HSE06 on r2SCAN geometries predicts that an In atom (bonded to 6 O at 2.11 to 2.31 Å) in amorphous ternary oxide containing indium and zinc in a mole ratio of 5 to 1 (non-defective cell, melt-quench realization 5) (remark: such values missed their lab check, which had only other elements; a learned potential made the glass; the sign means little, as η is near 1) has an indium-115 quadrupolar coupling C_Q of -167 MHz.